Cr3N2 [R-3c], neutral vacant N site, 40-atom cell by DFT (PBEsol) (remark: doubtful: the average over energy may be far from the value at the Fermi level itself, and can even change the other way) → near-Fermi-level density of states (DOS, window half-width ≈ 0.4 eV) 1.024 states/eV per atom